First-principles data

Calculations on an ordered monolayer of the sulfonic acid C18H38O3S (R-SO3H → RSO3* + H*, R = octadecyl, H* on a surface anion) on bare tetragonal SrTiO3(001), SrO-ended (3.3 molecules per nm², 1 per cell) with rev-vdW-DF2 (remark: this kind of calculation missed its lab check; such tilts were far too large) yield a tilt of the tails from the surface normal of 55 degrees.